First-principles data

Compound	Case	Functional	Remark	Average in-plane Young's modulus of the sheet [N/m]
Hf2S3Se	atomically thin sheet	GGA-PBEsol	-	77.18
gallium monoselenide (GaSe)	atomically thin sheet	GGA-PBEsol	-	71.18
dibismuth triselenide (Bi2Se3)	atomically thin sheet	PET-OMat-S (machine-learned potential)	-	49.96
SrBrI	atomically thin sheet	SevenNet-l3i5 (machine-learned potential)	-	12.79
zirconium(IV) selenide (ZrSe2)	atomically thin sheet	GGA-PBEsol	-	64.22
dicopper sulfate (Cu2SO4)	atomically thin sheet	PET-OMAD-S (machine-learned potential)	-	35.10
ZrS3	sheet	PET-MAD-S 1.6 (machine-learned potential)	-	88.29
GeBi2Te4	atomically thin sheet	PET-OMAD-S (machine-learned potential)	-	58.42
PbSnCl4	sheet	PET-OMat-S (machine-learned potential)	-	15.90
tungsten(IV) oxide (WO2)	atomically thin sheet	GGA-PBE	-	231.1
moly disulfide (MoS2)	atomically thin sheet	PBE+D3(BJ)	-	131.2
Pb2SSe	atomically thin sheet	r²SCAN	-	39.19
elemental silicon (Si)	atomically thin sheet	GGA-PBEsol	-	70.31
carbon (C)	atomically thin sheet	r²SCAN	-	360.6
HfNbSeSTe2	atomically thin sheet	GGA-PBEsol	doubtful: differences from other cells or methods may come from unequal k-meshes, smearings or other settings	58.17
GeSe	sheet	GGA-PBE	-	30.78
WMoS3Se	atomically thin sheet	GFN1-xTB (tight binding)	-	94.28
tungsten sulfide selenide (WSeS)	atomically thin sheet	GGA-PBE	-	126.7
Hf2N2FBr	sheet	SevenNet-0 (machine-learned potential)	-	84.28
germanium(II) telluride (GeTe)	atomically thin sheet	CHGNet 0.3.0 (machine-learned potential)	doubtful	29.15
In2S3	sheet	SevenNet-0 (machine-learned potential)	-	4.59
tin dichloride (SnCl2)	atomically thin sheet	SCAN	-	18.74
Sb2S3	sheet	LDA	-	79.37
titanium(II) chloride (TiCl2)	atomically thin sheet	PET-OMat-S (machine-learned potential)	-	38.62
GeSb2SeTe3	atomically thin sheet	LDA	-	98.67
MoSe2	sheet	MACE-MPA-0 (machine-learned potential)	-	99.13
stannic selenide (SnSe2)	atomically thin sheet	GGA-PBEsol	-	60.37
W2Se3S	atomically thin sheet	CHGNet 0.3.0 (machine-learned potential)	-	70.43
HfS2	sheet	PET-OMat-S (machine-learned potential)	-	72.37
InGaS2	atomically thin sheet	MACE-MPA-0+D3(BJ) (machine-learned potential)	-	53.20
BiSbSe2Te	atomically thin sheet	GGA-PBE	-	55.29
HfTiTe4	atomically thin sheet	PET-OMat-S (machine-learned potential)	-	40.45